Simulation summary

LiPO3 [R3m] by PBE+D3(BJ) => CBM effective mass 0.72 m_e